non-crystalline In-Ga oxide of metal composition In:Ga = 1:5, O atom (bonded to 1 In and 2 Ga; 3.18 Å from the defect) at interstitial H (charge -1; as H on metal; nearest metals Ga at 1.6 Å, Ga at 2.3 Å, Ga at 2.4 Å, Ga at 2.8 Å and Ga at 3.0 Å); r²SCAN (remark: not checked against measurements; a learned potential made the glass; usually not the lowest form at this charge; without the cell's charged background, about 0.2 eV higher per unit of positive charge; with the core hole its sign may differ); initial-state O 1s binding energy relative to the average for oxygen in the defect-free film: -0.77 eV; initial-state contribution to the O 1s binding energy shift, referenced to the same atom with no defect present: -0.02 eV
amorphous InGaZnO_x (In/Ga/Zn molar ratio 4/1/1), O atom (bonded to 3 In and 1 Zn; 3.91 Å from the defect) at an O vacancy with one H 2.5 Å away (charge -1; as H on metal; the missing O was bonded to 4 In; the metals nearest to the vacant site are In at 1.9 Å, In at 2.0 Å, In at 2.0 Å, In at 2.4 Å and In at 3.7 Å); r²SCAN (remark: not checked against measurements; a learned potential made the glass; the structure isn't a minimum in HSE06; it may ionize in a larger cell; metals trap two of the electrons, and in HSE06 such forms are almost never as stable as charge +1; includes a lasting rearrangement of the glass; without the cell's charged background, about 0.2 eV higher per unit of positive charge; with the core hole its sign may differ); initial-state O 1s binding energy relative to the average for oxygen in the defect-free film: -0.41 eV; initial-state contribution to the O 1s binding energy shift, referenced to the same atom with no defect present: -0.26 eV
non-crystalline In-Ga oxide of metal composition In:Ga = 2:1, O atom (bonded to 3 In and 1 Ga; 2.54 Å from the defect) at an O vacancy holding two H (charge 0; as two H on metals; the missing O was bonded to 2 In and 1 Ga; nearest metals Ga at 1.9 Å, In at 2.0 Å, In at 2.1 Å, In at 3.4 Å and In at 3.8 Å); r²SCAN (remark: not checked against measurements; a learned potential made the glass; the structure isn't a minimum in HSE06; includes a lasting rearrangement of the glass; with the core hole its sign may differ); initial-state O 1s binding energy relative to the average for oxygen in the defect-free film: 0.40 eV; initial-state contribution to the O 1s binding energy shift, referenced to the same atom with no defect present: 0.04 eV
non-crystalline In-Ga oxide of metal composition In:Ga = 3:1, O atom (bonded to 4 In; 3.94 Å from the defect) at interstitial H (charge -1; as H on metal; nearest metals In at 1.7 Å, In at 2.0 Å, In at 3.0 Å, In at 3.3 Å and In at 3.4 Å); r²SCAN (remark: not checked against measurements; a learned potential made the glass; usually not the lowest form at this charge; without the cell's charged background, about 0.2 eV higher per unit of positive charge; with the core hole its sign may differ); initial-state O 1s binding energy relative to the average for oxygen in the defect-free film: -0.49 eV; initial-state contribution to the O 1s binding energy shift, referenced to the same atom with no defect present: 0.05 eV
amorphous In-Ga-Zn oxide (In:Ga:Zn = 2:3:1), O atom (bonded to 1 In and 2 Ga; to 1 In and 3 Ga without the defect; 2.36 Å from the defect) at an O vacancy (charge +2; the missing O was bonded to 1 In, 1 Ga and 1 Zn; nearest metals Zn at 2.3 Å, In at 2.4 Å, Ga at 2.6 Å, In at 3.0 Å and In at 3.2 Å); r²SCAN (remark: not checked against measurements; a learned potential made the glass; includes a lasting rearrangement of the glass; without the cell's charged background, about 0.2 eV higher per unit of positive charge; with the core hole its sign may differ); initial-state O 1s binding energy relative to the average for oxygen in the defect-free film: 0.07 eV; initial-state contribution to the O 1s binding energy shift, referenced to the same atom with no defect present: -0.42 eV
non-crystalline In-Ga oxide of metal composition In:Ga = 1:1, O atom (bonded to 1 In and 2 Ga; 3.62 Å from the defect) at an O vacancy with one H 3.3 Å away (charge -1; as H on metal; the missing O was bonded to 1 In and 2 Ga; the metals nearest to the vacant site are In at 1.5 Å, Ga at 1.7 Å, Ga at 2.7 Å, Ga at 3.5 Å and In at 3.7 Å); r²SCAN (remark: not checked against measurements; a learned potential made the glass; metals trap two of the electrons, and in HSE06 such forms are almost never as stable as charge +1; without the cell's charged background, about 0.2 eV higher per unit of positive charge; with the core hole its sign may differ); initial-state O 1s binding energy relative to the average for oxygen in the defect-free film: 0.31 eV; initial-state contribution to the O 1s binding energy shift, referenced to the same atom with no defect present: -0.11 eV
a-InGaZnO<sub>4</sub> (cooling rate 3 K/ps), O atom (bonded to 1 In, 1 Ga and 1 Zn; 3.33 Å from the defect) at interstitial H (charge -1; as H on metal; nearest metals In at 1.8 Å, Zn at 2.5 Å, Ga at 2.9 Å, In at 3.1 Å and Ga at 3.1 Å); r²SCAN (remark: not checked against measurements; a learned potential made the glass; usually not the lowest form at this charge; includes a lasting rearrangement of the glass; without the cell's charged background, about 0.2 eV higher per unit of positive charge; with the core hole its sign may differ); initial-state O 1s binding energy relative to the average for oxygen in the defect-free film: -0.53 eV; initial-state contribution to the O 1s binding energy shift, referenced to the same atom with no defect present: -0.14 eV
non-crystalline Ga-Zn oxide of metal composition Ga:Zn = 1:2, O atom (bonded to 1 Ga and 2 Zn; 3.72 Å from the defect) at interstitial H (charge -1; as H on metal; nearest metals Ga at 1.6 Å, Zn at 2.9 Å, Zn at 3.1 Å, Ga at 3.2 Å and Zn at 3.4 Å); r²SCAN (remark: not checked against measurements; a learned potential made the glass; usually not the lowest form at this charge; without the cell's charged background, about 0.2 eV higher per unit of positive charge; with the core hole its sign may differ); initial-state O 1s binding energy relative to the average for oxygen in the defect-free film: -0.13 eV; initial-state contribution to the O 1s binding energy shift, referenced to the same atom with no defect present: 0.02 eV
amorphous InGaZnO_x (In/Ga/Zn molar ratio 3/1/2), O atom (bonded to 3 In and 1 Ga; 2.97 Å from the defect) at an O vacancy with one H 4.4 Å away (charge -1; as H on metal; the missing O was bonded to 3 In; the metals nearest to the vacant site are In at 1.5 Å, In at 2.2 Å, Ga at 2.5 Å, In at 2.7 Å and In at 3.5 Å); r²SCAN (remark: not checked against measurements; a learned potential made the glass; it may ionize in a larger cell; metals trap two of the electrons, and in HSE06 such forms are almost never as stable as charge +1; includes a lasting rearrangement of the glass; without the cell's charged background, about 0.2 eV higher per unit of positive charge; with the core hole its sign may differ); initial-state O 1s binding energy relative to the average for oxygen in the defect-free film: 0.31 eV; initial-state contribution to the O 1s binding energy shift, referenced to the same atom with no defect present: -0.14 eV
amorphous InGaZnO_x (In/Ga/Zn molar ratio 1/4/1), O atom (of a hydroxyl; neighbours In at 2.08 Å (which has 5 O), Ga at 2.13 Å (5 O), In at 2.36 Å (6 O); H at 0.965 Å; 0.97 Å from the defect) at interstitial H (charge -1; as a hydroxyl; nearest metals Ga at 2.5 Å, Ga at 2.7 Å, In at 2.7 Å, In at 2.7 Å and Zn at 2.8 Å); r²SCAN (remark: not checked against measurements; a learned potential made the glass; metals trap two of the electrons, and in HSE06 such forms are almost never as stable as charge +1; includes a lasting rearrangement of the glass; without the cell's charged background, about 0.2 eV higher per unit of positive charge; with the core hole its sign may differ); initial-state O 1s binding energy relative to the average for oxygen in the defect-free film: 0.77 eV; initial-state contribution to the O 1s binding energy shift, referenced to the same atom with no defect present: 0.47 eV
amorphous In-Ga-Zn oxide (In:Ga:Zn = 3:1:1), O atom (bonded to 3 In and 1 Zn; 3.02 Å from the defect) at an O vacancy holding one H (charge +1; as H on metal; the missing O was bonded to 2 In and 1 Ga; nearest metals Ga at 1.8 Å, In at 2.1 Å, In at 2.6 Å, In at 3.2 Å and In at 3.7 Å); r²SCAN (remark: not checked against measurements; a learned potential made the glass; without the cell's charged background, about 0.2 eV higher per unit of positive charge; with the core hole its sign may differ); initial-state O 1s binding energy relative to the average for oxygen in the defect-free film: 0.04 eV; initial-state contribution to the O 1s binding energy shift, referenced to the same atom with no defect present: 0.09 eV
amorphous In-Ga-Zn oxide (In:Ga:Zn = 3:2:1), O atom (bonded to 2 In and 2 Ga; 2.75 Å from the defect) at an O vacancy (charge 0; the missing O was bonded to 1 In and 2 Ga; nearest metals Ga at 1.5 Å, In at 1.9 Å, Ga at 2.2 Å, Ga at 3.4 Å and Ga at 3.5 Å); r²SCAN (remark: not checked against measurements; a learned potential made the glass; with the core hole its sign may differ); initial-state O 1s binding energy relative to the average for oxygen in the defect-free film: 0.14 eV; initial-state contribution to the O 1s binding energy shift, referenced to the same atom with no defect present: -0.28 eV